DFT results

[r²SCAN+rVV10 shifted to the HSE06 gap] PaTlRb₂Te₄ (space group No. 10): refractive index n (λ → ∞) = 2.63, high-frequency dielectric constant = 6.94, RI at 589 nm = 3.30, zero-frequency electronic birefringence Δn(0) = 0.435, birefringence value (Δn) at λ = 589 nm = 0.994, lowest photon energy with direct absorption coefficient α_dir ≥ 1 μm⁻¹ = 1.73 eV
[r²SCAN+rVV10 shifted to the HSE06 gap] Mg₂Ag₁₄Te₉ (space group No. 2): refractive index n (λ → ∞) = 3.34, high-frequency dielectric constant = 11.1, RI at 589 nm = 3.77, zero-frequency electronic birefringence Δn(0) = 0.202, birefringence value (Δn) at λ = 589 nm = 0.673, lowest photon energy with direct absorption coefficient α_dir ≥ 1 μm⁻¹ = 0.70 eV
[r²SCAN+rVV10 shifted to the HSE06 gap] Np₂AcCs₃Te₆ (space group No. 12): refractive index n (λ → ∞) = 2.38, high-frequency dielectric constant = 5.68, RI at 589 nm = 2.78, zero-frequency electronic birefringence Δn(0) = 0.193, birefringence value (Δn) at λ = 589 nm = 0.634, lowest photon energy with direct absorption coefficient α_dir ≥ 1 μm⁻¹ = 2.09 eV
[r²SCAN+rVV10 shifted to the HSE06 gap] BeTlRbBr₄ (space group No. 11): refractive index n (λ → ∞) = 1.87, high-frequency dielectric constant = 3.50, RI at 589 nm = 1.92, zero-frequency electronic birefringence Δn(0) = 0.021, birefringence value (Δn) at λ = 589 nm = 0.024, ν_d = 28
[r²SCAN+U shifted to the HSE06 gap] Mn₈O₁₃F₃ (space group No. 6): refractive index n (λ → ∞) = 3.17, high-frequency dielectric constant = 10.1, RI at 589 nm = 2.40, zero-frequency electronic birefringence Δn(0) = 0.838, birefringence value (Δn) at λ = 589 nm = 1.059, lowest photon energy with direct absorption coefficient α_dir ≥ 1 μm⁻¹ = 0.85 eV
[r²SCAN+rVV10 shifted to the HSE06 gap] NH4AgMoSe4 (space group P1): refractive index n (λ → ∞) = 2.87, high-frequency dielectric constant = 8.25, RI at 589 nm = 3.16, zero-frequency electronic birefringence Δn(0) = 0.074, birefringence value (Δn) at λ = 589 nm = 0.627, lowest photon energy with direct absorption coefficient α_dir ≥ 1 μm⁻¹ = 1.74 eV
[r²SCAN+U+rVV10 shifted to the HSE06 gap] NaCo₂(SO₃)₂(OH)·H₂O (space group No. 2): refractive index n (λ → ∞) = 1.71, high-frequency dielectric constant = 2.91, RI at 589 nm = 1.73, zero-frequency electronic birefringence Δn(0) = 0.096, birefringence value (Δn) at λ = 589 nm = 0.101, ν_d = 47
[r²SCAN+rVV10 shifted to the HSE06 gap] CdBaS₂ (space group No. 62): refractive index n (λ → ∞) = 2.34, high-frequency dielectric constant = 5.46, RI at 589 nm = 2.47, zero-frequency electronic birefringence Δn(0) = 0.012, birefringence value (Δn) at λ = 589 nm = 0.027, lowest photon energy with direct absorption coefficient α_dir ≥ 1 μm⁻¹ = 2.89 eV
[r²SCAN+rVV10 shifted to the HSE06 gap] Rb2S (space group Pnma): refractive index n (λ → ∞) = 1.86, high-frequency dielectric constant = 3.46, RI at 589 nm = 1.94, zero-frequency electronic birefringence Δn(0) = 0.019, birefringence value (Δn) at λ = 589 nm = 0.025, ν_d = 15
[r²SCAN+rVV10 shifted to the HSE06 gap] Ta₂OTe₄Br₁₀ (space group No. 2): refractive index n (λ → ∞) = 2.71, high-frequency dielectric constant = 7.36, RI at 589 nm = 2.54, zero-frequency electronic birefringence Δn(0) = 0.718, birefringence value (Δn) at λ = 589 nm = 0.712, lowest photon energy with direct absorption coefficient α_dir ≥ 1 μm⁻¹ = 1.46 eV
[r²SCAN+rVV10 shifted to the HSE06 gap] CaAgNaBr₄ (space group No. 74): refractive index n (λ → ∞) = 1.79, high-frequency dielectric constant = 3.20, RI at 589 nm = 1.83, zero-frequency electronic birefringence Δn(0) = 0.023, birefringence value (Δn) at λ = 589 nm = 0.024, ν_d = 30
[r²SCAN shifted to the HSE06 gap] CdBeGe₂As₄ (space group No. 82): refractive index n (λ → ∞) = 3.45, high-frequency dielectric constant = 11.9, RI at 589 nm = 4.21, zero-frequency electronic birefringence Δn(0) = 0.039, birefringence value (Δn) at λ = 589 nm = 0.010, lowest photon energy with direct absorption coefficient α_dir ≥ 1 μm⁻¹ = 1.22 eV